DFT results

compound  symmetry  case  method  remark  result
Hg2SbBr  P3m1  -  SCAN  -  density of states within about 0.2 eV of the Fermi level 0.349 states/eV per atom; mean Fermi velocity 6.739 10⁵ m/s
Ba3Fe2O5Te  P4/mmm  -  DFT-PBE  -  net magnetic moment 0.8 μB/atom
Ti4MoC5  R-3m  -  rev-vdW-DF2  doubtful: it includes the strain energy of another functional's geometry  formation energy -0.8 eV/atom
ScGaAl2O6  R3  uniaxially strained by +0.5% along [0001]  DFT-PBEsol  -  volume 10 Å³/atom
HfTa2C3  P-3m1  uniaxially strained by -1.5% along [1-100]  DFT-PBE  -  density of states within about 0.2 eV of the Fermi level 0.276 states/eV per atom; energy relative to the unstrained cell 4.032 meV/atom; uniaxial stress, positive in tension -7.620 GPa
PtVGeSi  Pm  (001)-plane biaxial strain: +1.5%  DFT-PBEsol  -  volume 15 Å³/atom
beta-Nb2N  -  (0001)-plane biaxial strain: -1.2%  vdW-DF-cx  -  density of states within about 0.2 eV of the Fermi level 0.375 states/eV per atom
WMoO6  Imma  uniaxially strained by +3.6% along [001]  DFT (LDA)  -  volume 14 Å³/atom